Computed values

hydroxylated bixbyite In₂O₃(111), with 3.4 bridging OH per nm², after replacing 2.3 OH per nm² by F, lateral cell area of 1.78 nm²; HSE06//r²SCAN+rVV10; Ev of the slab relative to E_vac: -7.46 eV; conduction band minimum of the slab relative to vacuum: -4.72 eV
β-phase Si₃N₄(0001) covered by 6.0 OH and 6.0 NH per nm², lateral cell area: 1.50 nm²; HSE06-D3(BJ)//r²SCAN+rVV10 (remark: one edge is a state of the slab's back; the slab has a lower form); slab highest occupied molecular orbital (HOMO) energy, E − E_vac: -7.25 eV; conduction band minimum of the slab relative to vacuum: -2.17 eV
bare buckled-dimer Si(100), p(2×2) cell, following HF adsorption to 0.8 × 10¹⁴ molecules cm⁻², lateral cell area of 1.18 nm²; HSE06//r²SCAN+rVV10 (remark: r2SCAN+rVV10 missed its lab check on level shifts); Ev of the slab relative to E_vac: -5.64 eV; conduction band minimum of the slab relative to vacuum: -4.72 eV
(101) surface of α-cristobalite SiO₂ with 4.9 Q³ silanols per nm², reaction O-SiH3* + NH2 → O-SiH2* + NH3 (hydrogen abstraction by a radical; following O-H* + SiH3(NiPr2) → O-SiH3* + HNiPr2; the grafted Si is bonded to one O of the surface), periodic cell with a 1.63 nm² cross section; r²SCAN+rVV10; vacuum-aligned highest occupied eigenvalue of the slab in the final state without any gas-phase product: -5.58 eV; lowest unoccupied orbital energy of the slab on the vacuum scale after the step, once any gaseous product has left: -3.04 eV; post-step minus pre-step surface dipole moment per cell (outward positive, any released gas excluded): -0.02 e Å